Calculated properties

- ordered InSe₀.₅S₀.₅ [Pmn2₁, no. 31], neutral vacant indium site (next to 1 In and 3 Se), relative to the pure elements, supercell of 32 atoms: DFT-PBEsol formation enthalpy 2.62 eV
- ZrS₂, neutral vacant zirconium site in a sheet, supercell of 36 atoms, under zirconium-rich conditions: DFT-r2SCAN (remark: doubtful: it includes the strain energy of another functional's geometry) formation enthalpy 7.70 eV